DFT results

Crystal; Space group; Theory; Result
MnNi6Ga5; Cmmm; r2SCAN; "nearest neighbours (Ni–Ga) 2.46 Å; nearest neighbours (Mn–Ni) 2.53 Å"
CaLa8Co2; C2/m; r2SCAN; "nearest neighbours (La–Co) 2.45 Å; nearest neighbours (Ca–La) 3.47 Å"
Bi (bismuth); Im-3m; r2SCAN+rVV10; nearest neighbours (Bi–Bi) 3.41 Å
Mn₂AmCmO₆; Pmn2₁; r2SCAN+U; "nearest neighbours (Mn–O) 1.92 Å; nearest neighbours (Am–O) 2.32 Å; nearest neighbours (Cm–O) 2.35 Å"
CsOsIrP₂; I-4m2; r2SCAN; "nearest neighbours (Ir–P) 2.33 Å; nearest neighbours (Os–P) 2.33 Å; nearest neighbours (Cs–P) 3.68 Å"
Fr₂Fe₃S₄; Ibam; r2SCAN+rVV10; "nearest neighbours (Fe–S) 2.32 Å; nearest neighbours (Fr–S) 3.59 Å"
V₂Ni₉Ge; P4/mmm; r2SCAN; "nearest neighbours (V–Ni) 2.46 Å; nearest neighbours (Ni–Ni) 2.48 Å; nearest neighbours (Ni–Ge) 2.49 Å"
ZnNiPdO₄; Imma; r2SCAN+U; "nearest neighbours (Zn–O) 1.93 Å; nearest neighbours (Pd–O) 2.00 Å; nearest neighbours (Ni–O) 2.03 Å"
Ag₆PbCl₈; R-3; r2SCAN; "nearest neighbours (Ag–Cl) 2.55 Å; nearest neighbours (Pb–Cl) 3.05 Å"
Sc₄Pt₂Sn; P6₃/mmc; r2SCAN; "nearest neighbours (Sc–Pt) 2.67 Å; nearest neighbours (Sc–Sn) 2.75 Å"
L12 FeNi₃; -; r2SCAN; nearest neighbours (Fe–Ni) 2.48 Å
TiCo₆P₄; P-6m2; r2SCAN; "nearest neighbours (Co–P) 2.14 Å; nearest neighbours (Ti–P) 2.67 Å"